Calculated properties

Crystal; Symmetry; Theory; Energy of mixing from H5As3O10 and H5P3O10 in the P-1 structure [meV/atom]
H₅As₂PO₁₀; P-1, triclinic; r²SCAN+D3(BJ); 51.97